Calculated properties

Within r2SCAN, against HSE06's band edges, the point defect Pb_{Hf} in Hf7SiO16 in P1, no. 1 is found to have a donor energy level below the bottom of the conduction band of 5.17 eV, a defect acceptor level above the valence band edge of 3.13 eV and a min(E_T − E_V, E_C − E_T) for the deepest defect level of 2.96 eV.
The point defect Sb_{Te} in Hg2BeTe3 in Cmc21, no. 36 was studied in r2SCAN+rVV10, against HSE06's band edges, where its donor energy level below the bottom of the conduction band equals 1.13 eV, its defect acceptor level above the valence band edge equals 0.09 eV and its min(E_T − E_V, E_C − E_T) for the deepest defect level equals 0.09 eV.
The point defect Li_{i} in TiGeTe6 in C2/m, no. 12 was studied in r2SCAN+rVV10, against HSE06's band edges, where its donor energy level below the bottom of the conduction band equals 0.04 eV, its defect acceptor level above the valence band edge equals 0.52 eV and its min(E_T − E_V, E_C − E_T) for the deepest defect level equals 0.04 eV.
The point defect Cr_{Sn} in ordered Sn0.875Ge0.125O2 in Immm, no. 71 was studied in r2SCAN, against HSE06's band edges, where its donor energy level below the bottom of the conduction band equals 1.73 eV, its defect acceptor level above the valence band edge equals 2.26 eV and its min(E_T − E_V, E_C − E_T) for the deepest defect level equals 1.10 eV.